Simulation summary

Formula; Space group; System; Functional; Remark; Substitutional energy [eV]
chalcopyrite CuInSe2; I-42d, tetragonal; substitutional As on the Se site (As_Se), on 1 of 16 sublattice sites; AM05; doubtful: it includes the strain energy of another functional's geometry; 1.03
Ta3W4Cr; P4/mmm; Mn substituting for Cr, 1 in 4; r²SCAN; -; 0.24
CuGaMg2Se4; I-42m, tetragonal; substitutional I on the Se site (I_Se), on 1 of 20 sublattice sites; GGA-PBEsol; -; 1.29
zinc-blende SZn; -; substitutional Ta on the Zn site (Ta_Zn), on 1 of 27 sublattice sites; HSE; doubtful: it includes the strain energy of another functional's geometry; 3.54